Calculated properties

PbSnTe2 (Amm2), two-dimensional crystal, 1 monolayer by rev-vdW-DF2 -> cleaving energy 0.43 J/m^2
HfSn2PtSe8 (Cm), two-dimensional crystal, 2-layer slab by PET-OMAD-S+D3(BJ) (machine-learned potential) -> cleaving energy 0.66 J/m^2